Calculated properties

Calculations on substitutional Ga on the Zn site in orthorhombic silver tetraiodozincate (Pmn2_1) (1 in 4) with DFT-HSE06 yield a ΔE_sub of 1.4 eV.

Calculations on a neutral C vacancy (site 2 of 2) in Nb5C4N (R-3m) (40-atom cell, from the pure elements) with DFT-HSE06 (remark: doubtful: it includes the strain energy of another functional's geometry) yield a defect formation enthalpy ΔHf of 0.3 eV.

With GAM, we obtain for a neutral vacancy on the Pt sublattice (site 4 of 4) in tetragonal CoPt9Cu2 (P4/mmm) (48-atom cell, from the pure elements) (remark: doubtful: it includes the strain energy of another functional's geometry) a defect formation enthalpy ΔHf of 1.6 eV.

With rev-vdW-DF2, we obtain for neutral Ga on the Ti site (14-fold site) in tetragonal Ti6Ga2N (P4/mmm) (36-atom cell) a density of states N(E) averaged over approximately EF ± 0.4 eV of 1.038 states/eV per atom.

With MACE-MPA-0 (machine-learned potential), we obtain for tetragonal NaGaSe2 (I-42d) a ΔHf of -0.9 eV atom⁻¹.

With DFT-PBEsol, we obtain for an orthorhombic NbCo2B2(010) slab (Cmc2_1) (9.5 Å film) a density of states N(E) averaged over approximately EF ± 0.2 eV of 0.750 states/eV per atom.

With DFT-HSE06, we obtain for a tetragonal MnFeHfSi2(100) slab (I-4m2) (3.7 Å film) (remark: doubtful: it includes the strain energy of another functional's geometry) an E_surf of 2.2 J m⁻².

With DFT-PBEsol, we obtain for trigonal CaCu2AsP (P3m1) a density of states N(E) averaged over approximately EF ± 0.4 eV of 0.573 states/eV per atom.

With TM, we obtain for orthorhombic yttrium orthoferrite (Pnma) (remark: doubtful: it includes the strain energy of another functional's geometry) a ΔHf of -2.6 eV atom⁻¹.

With DFT-r2SCAN, we obtain for substitutional Cd on the Mg site in tetragonal MgLaPt (P4/nmm) (1 in 8) a ΔE_sub of 0.0 eV.

Calculations on N substituting for O (6-fold site) in Na4NpO5 (I4/m) (1 in 15) with DFT-PBEsol yield a unit cell dimension a of 7.626 Å, a cell length c of 4.515 Å, an average nearest-neighbor distance at the 6-coordinate dopant site of 2.377 Å and a lattice volume change on a per-atom basis of 0.968 %.

With DFT-r2SCAN, we obtain for rhombohedral V5Ga2C3 (R-3m) a unit cell dimension a of 2.921 Å and a cell length c of 45.52 Å.